Computed values

We ran DFT (r2SCAN) on F₆InTl [Pmn2₁] and found that its net moment is 0.00 μB per atom.
When B₆CaN₄O₄ [Pbcn] is calculated with hybrid DFT (HSE06), the net moment is 0.00 μB per atom.